DFT results

| formula | space group | system | method | remark | result |
|---|---|---|---|---|---|
| Zn3AsBr2I | Pm | neutral Zn vacancy (next to 1 As, 1 Br and 2 I), periodic cell with 28 atoms | HSE06 hybrid DFT | - | calculated max. energy gap near EF 1.909 eV; calculated occupied-unoccupied gap 1.909 eV |
| ZnPb5S5Te | P1 | - | HSE06 hybrid DFT | - | calculated max. energy gap near EF 1.488 eV; calculated occupied-unoccupied gap 1.488 eV |
| B2NP | R3m | - | r2SCAN meta-GGA | - | calculated max. energy gap near EF 0.502 eV; calculated occupied-unoccupied gap 0.502 eV |
| GaInSc2N4 | Pmmm | neutral Sc vacancy, periodic cell with 32 atoms | r²SCAN+D3(BJ) | doubtful: the moment doesn't fit the electron count, so bands are partly filled on this k-mesh | calculated max. energy gap near EF 0.655 eV; calculated occupied-unoccupied gap 0.000 eV |
| Zn3BeSe4 | R3m | - | HSEsol | - | calculated max. energy gap near EF 2.797 eV; calculated occupied-unoccupied gap 2.797 eV |
| Ca2GeS4 | P2_1 | neutral Ca vacancy (site 1 of 2), periodic cell with 28 atoms | GW (G₀W₀@r²SCAN) | - | calculated max. energy gap near EF 4.010 eV; calculated occupied-unoccupied gap 4.010 eV |
| In7P4As3 | Cm | neutral In vacancy (site 1 of 7), 42-atom cell | M06-SX | doubtful: the k-mesh, or the interpolation on it, may be too coarse | calculated max. energy gap near EF 0.472 eV; M_tot per cell 3 μB; maximum local spin moment 0.217 μB |
| Cu2ZnSnS4 | I-4 | Y substituting for Sn, 1 in 4 | OFR2 | - | calculated max. energy gap near EF 0.400 eV; calculated occupied-unoccupied gap 0.000 eV |